Calculated properties

BaFe2S3 in Cmcm, No. 63 was studied in GGA-PBEsol, where its formation enthalpy equals -1.15 eV atom⁻¹.
Sr3SnTi2O9 in P4/mmm, No. 123 was studied in r²SCAN, where its calculated band gap equals 2.24 eV.
Within LAK, rutile SnO2 in P4_2/mnm, No. 136 is found to have a directional harmonic mean hole mass ⟨1/mh*⟩⁻¹ of 1.461 m_e.
Within LDA, Fe3NiB2 in Fmm2, No. 42 (uniaxially strained by -1% along [001]) is found to have a magnetization M of 0.93 μ_B/atom.